Calculated properties

The etch step (*Si)2(*SiH)Si• + PF5(g) → (*Si)2(*SiH)SiF + PF4(g) (the dangling bond taking F from PF5) on Si(100)-2×1 with the dangling bond of every dimer atom saturated by one H (computational cell spanning 1.18 nm² in the surface plane) was studied in r²SCAN+rVV10, where its zero-point contribution to the adsorption energy of the reactant equals -0.01 eV.

Within r²SCAN+rVV10, the etch step (*NH)2(*O)Si(OH) + HF(g) → (*NH)2SiF(OH) + *OH (HF breaking the Si-O back bond, with a neighbouring group of the surface as the proton's relay) on amorphous Si2N2O with 1.7 NH2, 3.4 OH and 3.4 NH per nm² (at the Si that starts bonded to O at 1.62, O at 1.66, N at 1.70 and N at 1.73 Å, whose 1.66 Å bond breaks, 1.18 nm² cell) (remark: one patch of a glass that a learned potential made; one site of one small amorphous model; the surface is metastable, as it has a lower form) is found to have a zero-point contribution to the adsorption energy of the reactant of 0.05 eV.

Within r²SCAN+rVV10, the reaction N-H* + AlBr3 → N-AlBr2* + HBr (first ligand exchange) on β-Si3N4(0001) terminated with 6.0 NH2 and 6.0 NH groups per nm² (calculated in a cell of 1.50 square nanometers) is found to have a zero-point vibrational energy (ZPVE) correction to the adsorption energy prior to reaction of 0.06 eV and a zero-point contribution to the reaction energy, with reactants and products each at infinite separation of -0.14 eV.

The reaction O-H* + Si2Cl6 → O-Si(SiCl3)Cl2* + HCl (first ligand exchange; SiCl3 = trichlorosilyl) on hydroxylated anatase TiO2(001), with 4.7 terminal OH per nm² (1.28 nm² cell) was studied in r²SCAN+rVV10 (remark: a more strongly bound state lies off this path), where its ZPE contribution to the adsorption energy of the precursor state before reaction equals 0.00 eV.

Within r²SCAN+rVV10, the reaction O-H* + Sn(iPr)(NMe2)3 → O-Sn(iPr)(NMe2)2* + HNMe2 (first ligand exchange) on α-cristobalite SiO2(101) with a single-silanol surface concentration of 4.9 × 10¹⁴ cm⁻² (calculated in a cell of 1.63 square nanometers) is found to have a zero-point vibrational energy (ZPVE) correction to the adsorption energy prior to reaction of 0.05 eV.

The reaction N-H* + Ti(OiPr)4 → N-Ti(OiPr)3* + iPrOH (first ligand exchange) on TiN(111), with a full layer of NH in the places of the next N (0.93 nm² cell) was studied in r²SCAN+rVV10, where its ZPE contribution to the adsorption energy of the precursor state before reaction equals 0.02 eV and its ΔE_ZPE of the overall reaction, from separated reactants to separated products equals 0.02 eV.